Within RPBE-D3//r²SCAN+rVV10, B2H6 on Si(111) terminated by one H atom per surface Si atom (coverage 0.87 per nm², intact) (remark: not checked against measurements) is found to have an adsorption energy, negative when adsorption is favourable of -0.18 eV. Within HSE, the N(O)–V(La) complex in hexagonal La2O3 (P-3m1) (in its lowest form at each charge) (remark: not checked against measurements) is found to have an ε(+2/+1) − Ev of 2.39 eV, a shift per unit pressure of the (+2/+1) defect level measured from the valence band edge, ET − EV of -29 meV/GPa and a pressure coefficient of EC − ε(+2/+1) of 34 meV/GPa. Within GGA-PBEsol, V(Si) in IrSi (Pnma) (remark: the same calculation in r2SCAN missed its lab check on diffusion in compounds; the perfect crystal would probably distort at 0 K; the crystal distorts easily, so it may depend on the cell) is found to have a b-axis migration barrier of 1.15 eV. The 24 In atoms in melt-quenched amorphous InGaZnO4 (quench rate 270 K/ps) (defect-free, quenched sample 1) was studied in r²SCAN (remark: not checked against measurements; a learned potential made the glass), where its mean initial-state ΔEB(In 1s) for the 11 sites with In–O coordination number 5 (zero at the mean of all In sites) equals -0.02 eV and its mean initial-state ΔEB(In 1s) for the 12 sites with In–O coordination number 6 (zero at the mean of all In sites) equals 0.00 eV. gaseous Fe(CO)⁻ (quartet, anion of: carbonyliron) was studied in ωB97X-D3(BJ), where its stockholder (Hirshfeld) charge on Fe equals -0.60 e, its Hirshfeld (stockholder) charge of bound CO equals -0.40 e, its integrated spin density on the Fe atom (Hirshfeld partitioning) equals 3.46 and its Hirshfeld fragment spin population ρ_spin of the carbonyl ligand equals -0.46. Al(Si) in β-Si3N4 (P6_3/m) (net spin 1 μB at charge 0 and 0 μB at charge -1) was studied in r²SCAN + one-dimensional multiphonon theory with HSE06 coupling (remark: from an extrapolated curve; near or past the s-wave limit, so it only shows fast capture; such values missed their lab check badly, and real capture can be far faster), where its hole capture cross-section σp at 300 K via direct multiphonon emission, defect charge q = -1 before capture equals 7e-14 cm². Within rev-vdW-DF2, an ordered monolayer of the sulfonic acid C8H18O3S (R-SO3H → RSO3* + H*, R = octyl, H* on a surface anion) on bare Cu2O(111) (3.23 molecules per nm², 1 per cell) (remark: this kind of calculation missed its lab check; a non-stoichiometric surface may be more stable; includes a rearrangement of the surface) is found to have a film thickness from the topmost atom of the uncoated substrate to the topmost atom of the monolayer, ignoring hydrogen of 8.6 angstrom. Within ωB97M-V//PBE0-D3(BJ), the gas-phase reaction NbO(NEtMe)3 → NbO(NEtMe)2 + NEtMe (remark: not checked against measurements) is found to have a bond dissociation enthalpy (BDE) at 298 K of 346.3 kJ mol⁻¹, a Gibbs free energy change of the reaction at 298 K and 1 bar of 282 kJ mol⁻¹, a Gibbs free energy change of the reaction at 500 K and 1 bar of 238 kJ mol⁻¹ and a Gibbs free energy change of the reaction at 700 K and 1 bar of 194 kJ mol⁻¹. the reaction CH3* + O* → CH2* + OH* on the Mo(110) surface was studied in harmonic transition-state theory on RPBE//rev-vdW-DF2, where its log10 of the site-normalized forward rate constant in s⁻¹ at unit coverages, 200 °C equals -1.2, its log10 of the site-normalized forward rate constant in s⁻¹ at unit coverages, 300 °C equals 1.3, its log10 of the site-normalized forward rate constant in s⁻¹ at unit coverages, 400 °C equals 3.1 and its log10 of the reverse rate constant in s⁻¹ at 300 °C, per site at unit coverages equals 8.2. An N vacancy (charge +1; 5.5 Å into the amorphous Si3N4 from the interface at the Ga face (0001) of GaN; nearest its centre are Si at 1.3 Å, Si at 1.8 Å and N at 2.5 Å) in a stack of Si3N4/GaN (polar faces) was studied in PBEsol on HSE06 geometries (remark: atoms' shifts narrowly missed their lab check; one small model of the interface), where its change in initial-state Si 2p binding energy caused by the defect at one atom 1.3 Å from its centre equals 0.56 eV, its change in initial-state Si 2p binding energy caused by the defect at one atom 1.8 Å from its centre equals 0.22 eV, its change in initial-state N 1s binding energy caused by the defect at one atom 2.5 Å from its centre equals 0.54 eV, its change in N 1s binding energy on introducing the defect (initial-state model, single atom, lower in value of 2 kinds of site 2.6 Å from the defect centre) equals 0.17 eV, its initial-state N 1s core-electron binding energy shift (ΔCEBE) induced by the defect on one atom lying 2.6 Å from its centre, the higher in value of 2 classes at that radius equals 0.64 eV and its change in initial-state Si 2p binding energy caused by the defect at one atom 2.7 Å from its centre equals 0.31 eV. the gas-phase dissociative ionization e⁻ + CNMe → CH2NC + H⁺ + 2 e⁻ (parent molecule: methyl isocyanide) was studied in CCSD(T)//ωB97X-D3(BJ), where its thermodynamic energy threshold E_thr at 0 K equals 17.67 eV. The reaction Si-O + NH3 → Si-NH2 + H-O of one molecule with one Si-O bond in borophosphosilicate glass with three B and two P to 14 Si (modelled as Si28B6P4O75) (at one 1.64 Å bond picked as typical, with the attacked Si bonded to 4 O, and the leaving O to 2 Si at an angle of 128° to the bond) was studied in r²SCAN+rVV10 (remark: the glass is a bond-switching model; other bonds change too), where its ΔZPE of the pre-reaction complex (vs. free molecule + bare glass) equals 0.17 eV.